formula	symmetry	method	remark	enthalpy of formation [eV per atom]
Ag$_{2}$CdPt	P$\bar{6}$m2	RPA@r2SCAN	-	-0.04
Al$_{3}$Cu	P$\bar{3}$m1	RPA@r2SCAN	-	-0.02
MgRhCuGa	F-43m	PET-OMAD-S (machine-learned potential)	-	-0.39
LaPt4Ag	P-6m2	r2SCAN+SOC	-	-0.68
ordered Mg$_{0.5}$Zn$_{0.5}$Se	P3m1	MACE-MPA-0 (machine-learned potential)	-	-0.98
ordered Mg$_{0.5}$Cd$_{0.5}$O	R$\bar{3}$m	DFT-PBEsol	-	-1.87
S$_{3}$TaTeW	P3m1	DFT (LDA)	-	-0.89
GeO$_{4}$Sr$_{3}$	Amm2	DFT-PBEsol	-	-2.45
Bi$_{2}$Ca$_{5}$O$_{2}$	P4/mmm	mBEEF	-	-1.90
GeMgV	P4/nmm	DFT-PBEsol	-	-0.28
Ge$_{6}$Ta$_{2}$Ti	C222	DFT (r2SCAN)	-	-0.28
HfN$_{3}$NbTi	I4mm	WC	doubtful: it includes the strain energy of another functional's geometry	-1.64
Nb$_{2}$Ru	P4/mmm	hybrid DFT (HSE06)	-	-0.31
AgAu$_{3}$	Pmm2	r2SCAN+rVV10+SOC	-	-0.04
Cu$_{2}$Pd	P$\bar{3}$m1	SevenNet-0 (machine-learned potential)	-	-0.04
Ca$_{2}$In	I4/mmm	rSCAN	-	-0.40
BiCsKScTe$_{4}$	P2/m	PET-OMAD-S (machine-learned potential)	-	-0.92
C$_{6}$Ta$_{2}$V$_{3}$W	P4mm	DFT-PBEsol	-	-0.44
ordered PtS$_{0.25}$Se$_{1.75}$	P3m1	MACE-MPA-0 (machine-learned potential)	doubtful: it includes the strain energy of another functional's geometry	-0.36
La$_{2}$O$_{2}$Zn	I4/mmm	hybrid DFT (HSE06)	-	-2.39
VWRhAg	Pmmm	mBEEF	-	0.18
F$_{6}$GeLiNa	P312	hybrid DFT (HSE06)	-	-2.85
In3SbTe2	I4/mmm	MACE-MPA-0 (machine-learned potential)	-	-0.23
Sr3STe2	I4/mmm	SCAN	doubtful: it includes the strain energy of another functional's geometry	-2.08